compound & space group & system & functional & remark & CBM effective mass [m_e] \\
\hline
C$_8$H$_{12}$P$_4$ & P-1 & at 1.5 GPa & HSE06+D3(BJ) & doubtful & 1.47 \\
Ca$_5$P$_8$ & C2/m & +2% biaxial strain in the (001) plane & HSE06 hybrid DFT & - & 0.49 \\
Ca2CrO3I & P4/nmm & on the lattice of Ca2CrO3Br & r2SCAN+rVV10 & doubtful & 1.68 \\
α-TeO$_2$ & - & +1% biaxial strain in the (001) plane & HSE06 hybrid DFT & - & 0.92 \\
C12H8AuN5O3 & C2 & -0.75% biaxial strain in the (001) plane & r2SCAN+D4+SOC & - & 3.58 \\
TlCdCrCl$_6$ & P312 & - & DFT-LDA & - & 1.13 \\
In2Ga3Al2P7 & R3m & -1.5% uniaxial strain along [1-100] & DFT (PBEsol) & - & 0.38 \\
CaGaAsO & P6$_3$mc & - & DFT-LDA & - & 0.12 \\